Calculated properties

TlPt2Se3 (space group P-3m1) | the study of doping limits (r2SCAN, against HSE06's band edges) | EF − EV at the p-type doping limit -0.65 eV